Calculated properties

Formula & Case & Functional & Remark & Base-10 logarithm of the uptake rate on Ru(0001) relative to Si₃N₄ at 150 °C & Base-10 logarithm of the uptake rate on Ru(0001) relative to Si₃N₄ at 250 °C & Base-10 logarithm of the uptake rate on Ru(0001) relative to Si₃N₄ at 350 °C \\
\hline
bare Ru(0001) vs. amorphous Si₃N₄ (4.3 nm⁻² NH₂, 4.3 nm⁻² NH) & initial uptake of bis(ethylcyclopentadienyl)ruthenium after the inhibitor diethyl sulfide (100 Pa; a full layer wherever it stays), 10 Pa precursor partial pressure & transition-state theory on rev-vdW-DF2//r²SCAN+rVV10 (no better than guessing on published processes) & this method missed its lab check on sticking probabilities; first steps on ideal surfaces, not a film's selectivity; one patch of a glass that a learned potential made; the slab has a lower form; this approach missed its lab check on selectivity; uptake on Ru(0001) is rough; uptake on Si3N4 is rough & 11.2 & 9.1 & 7.6 \\